Computed values

At the DFT-r2SCAN level, CoIr3 [P63/mmc] shows a Co 3d orbital occupancy per atom of 7.6, a band center ε_3d − EF of occupied Co states of -2.92 eV, an Ir 5d orbital occupancy per atom of 7.9 and a band center ε_5d − EF of occupied Ir states of -3.75 eV.